Formula  Space group  Case  Method  Remark  Result
amorphous Ga-Zn oxide (Ga:Zn = 2:1)  -  O atom (bonded to 3 Ga and 1 Zn at 1.85 to 2.40 Å), defect-free, quenched sample 3  LAK on r2SCAN geometries  such values missed their lab check; a learned potential made the glass  C_Q(¹⁷O) 3.48 MHz
4H-silicon carbide  P6<sub>3</sub>mc, hexagonal  interstitial Pt atom, 4H polytype, neutral  PBEsol (partly with r2SCAN force constants) + T-matrix  not checked against measurements; from a small supercell, whose images affect the defect strongly  lowest frequency of resonant phonon scattering, identified from phase shifts, sharp or broad 2.7 THz
reaction CHCCHCC* → CHCC* + CHC* on Al/Co-terminated CoAl(110) precovered with 6.6 O per nm²  -  0.91 nm² cell  r2SCAN+rVV10//rev-vdW-DF2  not checked against measurements; the layer rearranges into a higher form than its reference, and a lower one may exist; the energy of spin polarization is rev-vdW-DF2's; the slab's lower magnetic state isn't used  ΔE of reaction with adsorbates at infinite separation -0.48 eV
amorphous ternary oxide containing gallium and zinc in a mole ratio of 1 to 1  -  Ga atom (bonded to 5 O; 3.97 Å from the defect) at an O vacancy holding two H (charge +2; as one H on metal and a hydroxyl; the missing O was bonded to 2 Ga and 1 Zn; nearest metals Ga at 1.5 Å, Zn at 2.4 Å, Ga at 2.5 Å, Zn at 3.1 Å and Zn at 3.3 Å)  r2SCAN  not checked against measurements; a learned potential made the glass; without the cell's charged background, about 0.2 eV higher per unit of positive charge; with the core hole its sign may differ  initial-state contribution to the Ga 1s binding energy shift from the average over Ga atoms in the defect-free film 0.15 eV; defect-induced initial-state shift in the Ga 1s binding energy of the same atom 0.06 eV
unpassivated Cu(111) surface  -  reaction N2H4 → NHNH2* + H* (dissociative adsorption), 0.88 nm² cell  transition-state theory on rev-vdW-DF2//r2SCAN+rVV10  r2SCAN+rVV10 missed its lab check on barriers  log10 of the reaction rate per free site in s⁻¹ from the gas at 1 Torr and 100 °C -3.3; log10 of the reaction rate per free site in s⁻¹ from the gas at 1 Torr and 200 °C -2.3; log10 of the reaction rate per free site in s⁻¹ from the gas at 1 Torr and 300 °C -1.6; log10 of the reaction rate per free site in s⁻¹ from the gas at 1 Torr and 400 °C -1.0; log10 of the rate constant in s⁻¹ from the adsorbed state at 100 °C -0.9; log10 of the rate constant in s⁻¹ from the adsorbed state at 200 °C 2.0
MnCl2(10-14)  -  reaction Mn* + Cl* + HBr(g) → MnBr* + HCl(g) at a top Mn atom (originally bonded to 5 Cl), 1.58 nm² cell  r2SCAN+rVV10  not checked against measurements  ΔE<sub>uptake</sub> of the ligand -0.11 eV
amorphous In-Ga-Zn oxide (In:Ga:Zn = 2:3:1)  -  Ga atom (bonded to 4 O; 3.26 Å from the defect) at an O vacancy (charge +2; the missing O was bonded to 1 In and 2 Ga; nearest metals In at 1.9 Å, Ga at 2.5 Å, Ga at 2.6 Å, Ga at 3.0 Å and Ga at 3.3 Å)  HSE06 on r2SCAN geometries  such values missed their lab check; a learned potential made the glass  C_Q (e²qQ/h) of ⁷¹Ga 14.3 MHz
the reaction Sc(Me-amd)3(g) + 3 Al(CH3)3(g) → Al3Sc(s) + 3 CH3CHNCH3(g) + 9/2 C2H4(g) + 3 HCN(g) + 6 H2(g)  -  Me-amd: N,N'-dimethylacetamidinate  rev-vdW-DF2  this method missed its lab check, putting depositions too far uphill  Gibbs reaction energy at 400 °C, all gases at 1 bar each 0.80 eV
polar orthorhombic (Pca21) ZrO2 with Al on 6.25% of the cation sites, Si on 3.12% of the cation sites and compensating vacancies on 1.56% of the O sites  -  stress-free, one quasi-random Zr29Al2SiO63 cell, lowest unconstrained path found for polarization reversal in 32 formula units  HSE06 on r2SCAN+rVV10 geometries  not checked against measurements; the polar phase is strongly distorted  polarization switching barrier 82.5 meV per formula unit
bare MgO(100)  -  ordered monolayer of the sulfonic acid C12H26O3S (R-SO3H → RSO3* + H*, R = dodecyl, H* on a surface anion), 3.25 molecules per nm², 2 per cell  optB88-vdW on rev-vdW-DF2 geometries  not checked against measurements  per-molecule reaction energy ΔE<sub>r</sub> (from the uncoated surface and gaseous reactant, ΔE<sub>r</sub> < 0 favorable) -3.44 eV
H<sub>2</sub> on (0001)-oriented ruthenium with a preadsorbed MeCp density of 2.5 × 10¹⁴ cm⁻²  -  1.59 nm² cell  optB88-vdW//rev-vdW-DF2  the same calculation in rev-vdW-DF2 missed its lab check on clean surfaces; an adsorbed state may be short-lived  energy of adsorption (negative = exothermic) -0.27 eV
RuSi  Pm-3m  Co migration by the vacancy mechanism, on Ru's site, paired with a vacancy of Ru, rich limits set by the pure elements or spontaneous vacancies, ignoring other compounds  PBEsol on r2SCAN geometries  the same calculation in r2SCAN missed its lab check; an upper bound; diffusion in real samples may be far faster  activation energy of diffusion with equilibrium vacancies, Ru-rich 5.11 eV; activation energy of diffusion with equilibrium vacancies, Si-rich 4.19 eV
clean Ni(111) single-crystal surface  -  ordered monolayer of the thiol C6H6S (R-SH → RS* + ½ H2, R = phenyl), 4.81 molecules per nm², 2 per cell  rev-vdW-DF2  not checked against measurements; uncertain by about 0.2 μB  FM slab spin moment difference, coated minus uncoated -0.4 μB per molecule
hydroxylated h-La<sub>2</sub>O<sub>3</sub>(0001) slab carrying 10.0 OH groups per nm²  -  band of the bend of OH bonded to three La (the 3rd highest in wavenumber of 3 such; 2 modes per cell) at the reacting site after the step O-HfCl3* + H2O → O-HfCl2(OH)* + HCl (earlier: HfCl4 binds at O-H and loses Cl as HCl), 1.2 nm² cell  r2SCAN+rVV10  not checked against measurements; one of several forms of this termination; the product may have lower forms; less sure, as it couples to atoms that were held  infrared intensity per cell for polarization perpendicular to the surface 8.9 km/mol
amorphous InGaZnO4 of low density (4.75 g/cm³)  -  O atom (bonded to 1 In and 3 Zn; 3.67 Å from the defect) at an O vacancy with one H 4.1 Å away (charge +1; as H on metal; the missing O was bonded to 2 Ga and 1 Zn; the metals nearest to the vacant site are Zn at 2.0 Å, Ga at 2.5 Å, Ga at 3.3 Å, In at 3.6 Å and In at 3.7 Å)  LAK on r2SCAN geometries  such values missed their lab check; a learned potential made the glass; includes a lasting rearrangement of the glass  C_Q(¹⁷O) -2.91 MHz
BaF2  Fm-3m  fluorite-type structure, in tension along [100], other stresses relaxed  r2SCAN  past the first instability in r2SCAN  length of the most stretched F–F bond at 17.5% tensile strain 3.639 angstrom; length of the most stretched F–F bond at 20% tensile strain 3.717 angstrom; length of the most stretched F–F bond at 22.5% tensile strain 3.794 angstrom; length of the most stretched F–F bond at 25% tensile strain 3.872 angstrom; length of the most stretched F–F bond at 27.5% tensile strain 3.949 angstrom; length of the most stretched F–F bond at 30% tensile strain 4.026 angstrom
the reaction NbI5* + H* → NbI4* + HI* on Si-terminated NbSi2(10-12) precovered with 9.8 H per nm²  -  1.53 nm² cell  optB88-vdW//rev-vdW-DF2  the same calculation in rev-vdW-DF2 missed its lab check on clean surfaces' barriers; the surface itself rearranges; the layer rearranges into a higher form than its reference, and a lower one may exist; the barrier may be too high, as the path starts above the reactants' lowest state  transition-state energy relative to the separately adsorbed reactants 1.83 eV
free-standing fluorite (Fm-3m) CeO<sub>2</sub>(111) slab with 5 cation layers  -  with 3 HF taken up on each face per 51 Å² cell  LDA on r2SCAN+rVV10 geometries  not checked against measurements; sensitive to the arrangement of H  abs. face-to-face vacuum-level offset 0.00 eV
the reaction AlH(CH3)2* → Al(CH3)2* + H* on Al-terminated Al3Ti(110) precovered with 17.9 Ti per nm²  -  1.4 nm² cell  r2SCAN+rVV10//rev-vdW-DF2  the same calculation in rev-vdW-DF2 missed its lab check on clean surfaces' barriers; the surface itself rearranges; may include the slab's own magnetism; the program warned about an electronic state; no saddle, as the path falls straight to the products; a reactant or product has no intact minimum  highest energy on the proposed pathway, relative to the vapor-phase reactant -4.35 eV
bare Co(0001)  -  F atom (bonded to W, and to Co of the surface; F-W 1.94 Å, F-surface Co 2.14 Å; one of 2 alike) of intact adsorbed WF6, coverage 1.19 per nm²  RPBE ΔSCF on r2SCAN+rVV10 geometries  its lab check passed, but had no case like this; partly dissociated, with a bond stretched by over 18%  E<sub>B</sub>(F 1s) (E<sub>F</sub> = 0, calibrated to one experimental line) 684.31 eV
beta-silicon nitride  -  B incorporated on the Si sublattice, neutral, 1 unpaired electron, 1e20 defects/cm³  r2SCAN + T-matrix and Boltzmann transport  this method missed its lab check; leaves out scattering by the defect's spin or reorientation; this method makes the pure crystal's conductivity far too high  ⟨τ<sub>ph</sub>-def⁻¹⟩ at 2 THz 0.16 ns⁻¹; ⟨τ<sub>ph</sub>-def⁻¹⟩ at 3 THz 0.95 ns⁻¹; ⟨τ<sub>ph</sub>-def⁻¹⟩ at 4 THz 2.1 ns⁻¹; ⟨τ<sub>ph</sub>-def⁻¹⟩ at 6 THz 22 ns⁻¹; ⟨τ<sub>ph</sub>-def⁻¹⟩ at 8 THz 66 ns⁻¹; ⟨τ<sub>ph</sub>-def⁻¹⟩ at 12 THz 82 ns⁻¹
orthorhombic Si<sub>2</sub>N<sub>2</sub>O (disilicon dinitride oxide)  Cmc2<sub>1</sub>, orthorhombic  B incorporated on the Si sublattice next to O on the N site, charge 0, C1 symmetry, atom: the defect's B, with 1 O and 2 N as neighbours  r2SCAN  -  largest wavenumber from the one-atom partial Hessian (rest of the lattice frozen) 1024 cm-1; Einstein wavenumber along the intermediate principal axis (all other atoms fixed) 923 cm-1; Einstein wavenumber along the softest principal axis (all other atoms fixed) 600 cm-1
subsurface interstitial F under the Si-terminated C49-TiSi<sub>2</sub>(021) surface  -  axes a < c < b, 1.2 F atoms/nm², most stable site up to 2.37 Å deep  rev-vdW-DF2  the real surface would probably be partly covered by its own adatoms; a host atom moved far off its site; metastable, as a structure with a displaced host atom lies lower  Δr<sub>max</sub> (host atoms) 1.27 angstrom; strain energy in the host matrix 1.38 eV
pristine NiSi(010) in the Pnma setting with b as the smallest lattice parameter  -  Cl atom (in Cl4W; bonded to W, and to Si of the surface) of reacted WCl5 (split into Cl4W (on Ni and Si) and Cl (on Si)), coverage 0.89 per nm²  r2SCAN on r2SCAN+rVV10 geometries  the thin slab distorts; the surface is metastable, as it has a lower form; other products may be lower  Bader effective charge of chlorine in the ground state -0.71 e; QTAIM charge of Cl in the presence of the core hole, including the hole's charge -0.09 e; adsorbate's uptake of Bader electrons in response to core ionisation (overstates the charge transfer) 0.56
gas-phase ligand-exchange intermediate (reactants VCl4 + AlH(CH3)2, products VHCl3 + Al(CH3)2Cl)  -  doublet, old and new bonds both present  ωB97X-D3(BJ)  -  r(Al–Cl) for the bond made in the reaction 2.22 angstrom; MBO(Al–Cl) for the bond formed during the reaction 0.71
CuCl(110)  -  reaction Cu(NH3)* + NH3(g) → Cu(NH3)2* at a top Cu atom (originally bonded to 3 Cl), 1.60 nm² cell  r2SCAN+rVV10  not checked against measurements; a state is an ion pair, not a neutral adsorbed molecule; the whole slab distorted, so it may not be the real surface  ΔE<sub>uptake</sub> of the ligand -0.91 eV
bilayer of GaSe-type GaInSe2 (Se-Ga-In-Se from the bottom) on SnSe2 in AbC BccB stacking  -  sites lettered from the bottom, anions in capitals, strained to a common lattice  optB86b-vdW  not checked against measurements  electrostatic potential step Δφ across the slab (vacuum above minus below) -111.4 mV; interlayer C-mode frequency (rigid-layer approximation) 13.9 cm-1; wavenumber of the rigid-layer breathing mode 25.9 cm-1
Al(C<sub>2</sub>H<sub>5</sub>)<sub>3</sub> on Al-terminated theta-phase CuAl<sub>2</sub>(001) with a preadsorbed iodine density of 6.2 × 10¹⁴ atoms/cm²  -  1.46 nm² cell  rev-vdW-DF2  this method missed its lab check on clean surfaces; it binds differently on the clean surface  change in E<sub>ads</sub> with respect to the pristine surface (positive = less strongly bound) 0.58 eV
bilayer of BiTeCl (Te-Bi-Cl from the bottom) on BiTeCl (Cl-Bi-Te from the bottom) in AcB BcA stacking  -  sites lettered from the bottom, anions in capitals  HSE06-D3(BJ) on r2SCAN+rVV10 geometries  not checked against measurements; sensitive to the layer spacing, which this method didn't relax  energy relative to AcB CaB stacking 177.38 meV per unit cell
a (111) superlattice of perovskite SrZrO3 and BaZrO3  -  2 and 2 cation planes in turn, stress-free, space group P-1  HSE06 on r2SCAN+rVV10 geometries  not checked against measurements  calculated energy band gap 5.01 eV
the transition state of the gas-phase protolysis Ti(CH3)2Cp2 + HI → Ti(CH3)2CpI + CpH  -  singlet path, step 2 of 2  ωB97X-D3(BJ)  -  magnitude of ν<sub>imag</sub> 82 cm-1; q<sub>Hirshfeld</sub> (first reactant fragment) 0.49 e
fluorinated anatase TiO<sub>2</sub>(001) carrying 4.7 atop F per square nanometre, after uptake of 6.2 HF per square nanometre  -  removal of one surface atom as TiF4(g), 1.28 nm² cell  RPBE//r2SCAN+rVV10  not checked against measurements; a rebuilt layer, which a real surface needn't reach; an upper bound  removal energy at the easiest site found, with any ligands taken from the surface 0.06 eV